DFT results

Formula; Space group; System; Functional; Remark; Result
MoOI3/Mo5Si3(110) (Si-terminated); -; -; rev-vdW-DF2; this method missed its lab check on binding energies; "harmonic-oscillator adsorption free energy at 10 Pa, 200 °C -2.51 eV; harmonic-oscillator adsorption free energy at 10 Pa, 300 °C -2.18 eV; harmonic-oscillator adsorption free energy at 10 Pa, 400 °C -1.86 eV"
InP; F-43m; Cu on In's site at the In core of the perfect 60° dislocation, Burgers vector 1/2⟨110⟩, line along ⟨110⟩, glide plane (111), core structure: glide set, with a 5/7 ring and a single period, one defect per 16.7 Å of line; DFT-r2SCAN; this method missed its lab check in Si; "defect–dislocation binding energy at EF = EV + 0.22 eV, positive for attraction 1.44 eV; defect–dislocation binding energy at EF = EV + 0.89 eV, positive for attraction 0.80 eV"
monoclinic HfO2; -; Sc_{Hf}–Sc_{Hf} pair, charge -1, spin 1/2, about C1 symmetry, nucleus: O with 2 Hf at 2.02 to 2.11 Å and 1 Sc at 2.06 Å, 2.77 Å from the atom with the most spin; DFT-HSE06; this charge is never the stable one; Np↑ − Np↓ in the atom's PAW sphere 0.025 electrons
reaction Co(CH3CH(CH3)NC(CH2)NCH(CH3)CH3)(iPr-amd)* → Co(iPr-amd)* + CH3CH(CH3)NC(CH2)NCH(CH3)CH3* on Co/Si-terminated CoSi2(110); -; iPr-amd: N,N'-diisopropylacetamidinate; optB88-vdW//rev-vdW-DF2; this method puts whole depositions too far uphill; reaction energy for separately adsorbed reactants and products -2.30 eV
unsupported (0001) film of hexagonal (P-3m1) La2O3, 4 cation layers thick; -; indexed on a 3.9 × 3.9 × 6.1 Å cell, 2×2 cell, with 3 × (O replaced by NH) on each face per 53 Å² cell; r2SCAN on r2SCAN+rVV10 geometries; "not checked against measurements; sensitive to the arrangement of H"; abs. face-to-face vacuum-level offset 0.00 eV
amorphous mixed oxide of indium, gallium and zinc in the atomic proportions 1:1:2; -; "O atom (bonded to 1 Ga and 3 Zn; 2.75 Å from the defect) at an O vacancy (charge 0; the missing O was bonded to 2 Ga and 1 Zn; nearest metals Zn at 1.5 Å, Ga at 1.8 Å, Ga at 2.1 Å, Zn at 3.1 Å and Zn at 3.3 Å)"; DFT-r2SCAN; "not checked against measurements; a learned potential made the glass; includes a lasting rearrangement of the glass; with the core hole its sign may differ"; "initial-state O 1s binding energy relative to the average for oxygen in the defect-free film 0.45 eV; O 1s binding energy shift in the initial-state approximation, relative to the same atom without the defect -0.12 eV"
AlN(0001) slab with F at three per four uppermost Al atoms, after 4.0 N per nm² were each swapped for 3 F; -; 1.00 nm² cell; r2SCAN+rVV10; "a rebuilt layer, which a real surface needn't reach; the polar slab has an unscreened field"; surface-modification-induced change in vacuum level relative to the electrostatic potential at the slab center 0.40 eV
OH-terminated α-cristobalite SiO2(101) with 4.9 single Si-OH groups per nm²; -; "band of the C-H stretch of CH bonded to two C and Ir (mixed with the antisymmetric C-H stretch of CH2 bonded to two C; 5 modes per cell) at the reacting site after the step O-H* + Ir(EtCp)(cod) → O-Ir(cod)* + EtCpH (cod = 1,5-cyclooctadiene), 1.6 nm² cell"; DFT-PBEsol; "not checked against measurements; another conformer than in r2SCAN+rVV10; the product may have lower forms; rough, from few k-points"; IR intensity per cell summed over both in-plane directions 53 km/mol
La on Si's site near the interface of SiO2 on Si(001) (model 3); -; 2.0 Å into the amorphous SiO2 from interface 2, at a site bonded to 4 O; DFT-HSE06; "one site in one model; shallow levels aren't counted"; stable defect charge state q from VBM to CBM of Si -1 e
a single Ru adatom at an A step (with a square microfacet), with W in every third site of its edge, of Ru(0001); -; -; DFT-PBEsol; the added element's arrangement is assumed; energy at the lower step edge relative to the terrace -1.343 eV
amorphous mixed oxide of indium, gallium and zinc in the atomic proportions 10:1:1; -; "O atom (bonded to 3 In and 1 Ga; 3.93 Å from the defect) at an O vacancy with one H 2.6 Å away (charge -1; as H on metal; the missing O was bonded to 3 In; the metals nearest to the vacant site are In at 1.9 Å, In at 2.2 Å, In at 2.3 Å, In at 2.9 Å and Zn at 3.2 Å)"; DFT-r2SCAN; "such values missed their lab check; a learned potential made the glass; it may ionize in a larger cell; metals trap two of the electrons, and in HSE06 such forms are almost never as stable as charge +1"; "¹⁷O C_Q 1.61 MHz; EFG asymmetry parameter η 0.77"
amorphous mixed oxide of indium, gallium and zinc in the atomic proportions 3:1:1; -; O atom (neighbours Ga at 1.82 Å (which has 4 O), In at 2.08 Å (6 O), In at 2.13 Å (5 O)), defect-free, quenched sample 6, 1 eV broadening, energy scale calibrated to ZnO's measured peak; LAK with a full core hole on r2SCAN geometries; "such values missed their lab check; a learned potential made the glass"; "rising-edge energy at 0.25 Mb in the O K-edge absorption spectrum 531.98 eV; absorption-weighted mean photon energy ⟨E⟩ at the O K edge from 528 to 548 eV 538.46 eV; O K-edge XAS peak position (1st of 4 peaks) 533.7 eV; O K-edge absorption peak energy (2nd of 4 peaks) 536.0 eV; oxygen K-edge NEXAFS peak position (3rd peak out of 4) 538.2 eV; O K-edge XAS peak position (4th of 4 peaks) 541.4 eV"